Simulation summary

Compound & Space group & Case & Method & Remark & Result \\
\hline
MoPAs & Cmc2$_{1}$, #36 & - & HSE06 & - & Debye temperature (elastic) 567.5 K \\
PtSi$_{2}$ & Fm-3m, #225 & - & HSE06 & doubtful & mean Fermi speed 7.891 10⁵ m/s \\
RbHgAlF$_{6}$ & P312, #149 & on the lattice of RbHgGaF6 & WC & - & theoretical energy gap 3.18 eV \\
Li$_{4}$CaN$_{2}$ & I4$_{1}$/amd, #141 & - & PBEsol+D3 & - & theoretical energy gap 1.42 eV \\
ordered In$_{0.5}$Al$_{0.5}$Te & C2/m, #12 & - & PBEsol & - & CBM effective mass 0.27 m0 \\
MgAg$_{2}$SnS$_{4}$ & P-42m, #111 & -3% biaxial strain in the (001) plane, other dimensions held & r2SCAN & - & minimum optical phonon frequency ω$_{min}$ at the Γ point (imaginary modes negative) 12.00 cm⁻¹ \\
Sc$_{4}$Pd$_{3}$PtZn$_{2}$ & Cm, #8 & - & r2SCAN & - & ΔE$_{f}$ -0.86 eV/atom \\
CuAlW2O8 & C2/c & - & HSEsol & - & theoretical energy gap 2.16 eV \\
Rb$_{2}$HgGeSe$_{4}$ & I-42m, #121 & - & r2SCAN & - & ⟨ε$_{∞}$⟩ 5.253; polarization-averaged long-wavelength refractive index 2.292 \\
ZrMoS$_{4}$ & R3m, #160 & - & GFN1-xTB (tight binding) & doubtful: it relaxed to a cell whose proportions differ from the given one's by over 8% & elastic modulus C$_{33}$ 71.26 GPa; elastic modulus C$_{44}$ 7.17 GPa; Poisson's ratio (Voigt–Reuss–Hill average) 0.330 \\
NbNi2Al3 & P4/mmm & - & r2SCAN & - & ΔE$_{f}$ -0.59 eV/atom \\
OsPt$_{4}$ & I4/m, #87 & - & PBEsol & - & elastic modulus C$_{33}$ 454.8 GPa; elastic modulus C$_{44}$ 165.2 GPa; Poisson's ratio (Voigt–Reuss–Hill average) 0.313; v$_{L}$ (polycrystal) 4.776 km s⁻¹; polycrystalline transverse sound velocity 2.490 km s⁻¹; Debye temperature (elastic) 338.3 K \\